With PBE0, we obtain for NaYTc₂O₆ (Pmc2₁) a DFT-PBE0 energy gap E_g of 3.30 eV.
With PBE0, we obtain for SrCaSi₂N₄ (P-1) a DFT-PBE0 energy gap E_g of 5.43 eV.
With PBE0, we obtain for MgSiH₂F₈ (P-1) a DFT-PBE0 energy gap E_g of 11.05 eV.
Calculations on K2MnCl5 (P4/mmm) with PBE0 yield a DFT-PBE0 energy gap E_g of 2.96 eV.
Calculations on Co₃F₈ (Cmmm) with PBE0 yield a DFT-PBE0 energy gap E_g of 2.74 eV.
Calculations on betaII-Li₂CoSiO₄ with PBE0 yield a DFT-PBE0 energy gap E_g of 5.77 eV.
Calculations on Cs₃RbSn₄ (Cc) with PBE0 yield a DFT-PBE0 energy gap E_g of 2.02 eV.
With PBE0, we obtain for Na3Mg2SbO6 (C2/m) a DFT-PBE0 energy gap E_g of 5.88 eV.